{"compound": "TaNbMoMn", "space_group": "#99", "method": "WC", "density of states within about 0.2 eV of the Fermi level [states/eV per atom]": 0.715, "mean Fermi velocity [10⁵ m/s]": 4.502}